{"formula": "Tl2AuInCl6", "sg": "P-3m1", "xc": "hybrid DFT (HSE06)", "calculated bandgap [eV]": 3.46}